HfVTa$_4$Nb$_4$ (P-1) by DFT-HSE06 → volume per atom 18.0 Å3/atom
La$_4$Sc (R-3m) by DFT-r2SCAN → DOS near E$_F$ (about ±0.2 eV) 1.501 states/eV per atom